First-principles data

## O2Ti(001) surface (No. 62), 13.5 Å film
MACE-MPA-0 (machine-learned potential) results
remark: doubtful
surface energy γ: 0.84 J m-2
expt.: O2Ti (rutile, P42/mnm): mean surface energy = 2.2 J/m² (anhydrous surface)

## orthorhombic GePd(010) surface, 5.3 Å film
optB88-vdW results
remark: doubtful: it includes the strain energy of another functional's geometry
surface energy γ: 1.26 J m-2

## rock-salt VC (Fm-3m), (001) surface, 18.5 Å film
r2SCAN meta-GGA results
remark: doubtful: it includes the strain energy of another functional's geometry
surface energy γ: 1.25 J m-2
expt.: VC (Fm-3m): mean surface energy = 1.35 J/m²

## Cd2SeTe (P3m1), (11-20) surface, 6.8 Å film
RPBE results
remark: doubtful: it includes the strain energy of another functional's geometry
surface energy γ: 0.12 J m-2

## FeNiB2 (P21/m), (010) surface, 4.5 Å film
PET-MAD-S 1.6 (machine-learned potential) results
surface energy γ: 2.98 J m-2

## HfO2(100) surface (No. 137), 3.5 Å film
DFT-LDA results
surface energy γ: 1.24 J m-2

## Al2Ga3InSb6(10-10) surface (No. 157), 6.6 Å film
r2SCAN meta-GGA results
surface energy γ: 0.54 J m-2

## Al3Co(111) surface (No. 221), 4.3 Å film
DFT-LDA results
surface energy γ: 1.16 J m-2

## AsNiRh(100) surface (No. 129), 3.6 Å film
DFT (PBEsol) results
surface energy γ: 1.64 J m-2

## GePdPtSi(100) surface (No. 31), 5.4 Å film
MACE-MPA-0 (machine-learned potential) results
surface energy γ: 1.21 J m-2

## AlInN2(010) surface (No. 33), 6.6 Å film
PET-MAD-S 1.6 (machine-learned potential) results
surface energy γ: 1.88 J m-2

## GePt2Si(010) surface (No. 11), 5.5 Å film
PET-OMAD-S (machine-learned potential) results
surface energy γ: 1.49 J m-2

## NiPd(001) surface (No. 12), 4.3 Å film
MACE-MPA-0 (machine-learned potential) results
surface energy γ: 1.64 J m-2

## Al2CaGe2(10-11) surface (No. 164), 13.0 Å film
DFT (PBEsol) results
remark: doubtful: it includes the strain energy of another functional's geometry
surface energy γ: 0.98 J m-2

## GeO4Si(100) surface (No. 31), 4.2 Å film
revPBE+D3(BJ) results
remark: doubtful: it includes the strain energy of another functional's geometry
surface energy γ: 2.50 J m-2

## ZrNiSi2 (Pmn21), (100) surface, 3.9 Å film
DFT (PBEsol) results
remark: doubtful: it includes the strain energy of another functional's geometry
surface energy γ: 1.74 J m-2

## PdCuSn2 (Pnnm), (010) surface, 7.0 Å film
RPBE results
remark: doubtful: it includes the strain energy of another functional's geometry
surface energy γ: 0.80 J m-2

## Ge2Pt(001) surface (No. 58), 7.3 Å film
DFT-LDA results
remark: doubtful: it includes the strain energy of another functional's geometry
surface energy γ: 1.37 J m-2

## β-Ag2Te(010) surface, 8.8 Å film
r2SCAN meta-GGA results
remark: doubtful: it includes the strain energy of another functional's geometry
surface energy γ: 0.28 J m-2

## MnSe2Zn(11-20) surface (No. 156), 6.1 Å film
DFT (PBEsol) results
surface energy γ: 0.42 J m-2

## theta-Al2O3(100) surface, 22.9 Å film
r2SCAN meta-GGA results
remark: doubtful: it includes the strain energy of another functional's geometry
surface energy γ: 0.83 J m-2
expt.: Al2O3 (phase not stated): mean surface energy = 0.905 J/m² (polycrystal)

## NbRu2Ti(110) surface (No. 123), 8.7 Å film
r2SCAN meta-GGA results
remark: doubtful: it includes the strain energy of another functional's geometry
surface energy γ: 2.40 J m-2

## GeO4Sn(100) surface (No. 65), 9.7 Å film
DFT (PBE) results
remark: doubtful: it includes the strain energy of another functional's geometry
surface energy γ: 1.12 J m-2

## GeMoO4(010) surface (No. 65), 13.4 Å film
r2SCAN meta-GGA results
remark: not the ground state; doubtful: it includes the strain energy of another functional's geometry
surface energy γ: 0.96 J m-2